We ran PBEsol on HSE06 geometries on a complex of a niobium dopant on a hafnium site and an yttrium dopant on a hafnium site in monoclinic hafnium oxide (space group #14) (charge -1, spin 1/2, about C1 symmetry, nucleus: Hf with 7 O at 2.04 to 2.24 Å, 3.4 Å from the atom with the most spin) (remark: hardly checked against measurements for such a metal; the isotropic part lacks core polarization) and found that its Hf-177 isotropic HFCC is 21.8 MHz and its dipolar ¹⁷⁷Hf hyperfine coupling constant T (A∥ = a_iso + 2T) is 0.44 MHz.